SCAN predicts that a sheet of W3S4Se2 has a mean electron effective mass of 0.31 m_e.